According to transition-state theory on r2SCAN+rVV10, H2 adsorbed on amorphous HfO2 with 6.7 OH per nm², carrying the product of O-H* + Mo(NtBu)2(NMe2)2 → O-Mo(NtBu)2(NMe2)* + HNMe2 (2.39 nm² cell, gas at 10 Pa) (remark: not checked against measurements; one patch of a glass that a learned potential made; the reference surface relaxed to a lower form) has a log10(equilibrium coverage) of the molecularly adsorbed species at 250 °C, as a fraction of sites and with reactions neglected of -7.6.